Q: What does r2SCAN give for CrB-type yttrium monosilicide (Cmcm, No. 63)?
A: The volume is 22 Å³/atom.